First-principles data

- CoRu2Si6 (space group Immm, orthorhombic): PBEsol crystal density 5.755 g cm⁻³, average nearest-neighbor distance 2.300 Å, lattice parameter along the a axis 3.656 Å, cell parameter along the b axis 6.159 Å, c 11.01 Å, average distance from the Ru site to its 8 nearest neighbors 2.476 Å
- ilmenite-type LiNbO3 (space group R-3): r2SCAN energy relative to the C2/c phase -22.80 meV atom⁻¹
- LuCu6Al6 (space group Immm, orthorhombic), under biaxial strain of +1.6% in the (001) plane: PBE N(E) within ~0.4 eV of EF 0.280 states/eV per atom, strain energy Es 5.115 meV atom⁻¹, mean biaxial stress (tension positive) 3.593 GPa
- ordered Mg0.5Zn0.5O (space group C2/m, monoclinic), -3.6% [100] uniaxial strain: PBEsol mean atomic volume 9.4 Å³/atom